DFT results

With rev-vdW-DF2, we obtain for trigonal ordered ZrS1.5Se0.5 in P3m1 (at the lattice parameters of Sn2S3Se) a hole eff. mass (directional harmonic avg.) of 0.316 m_e.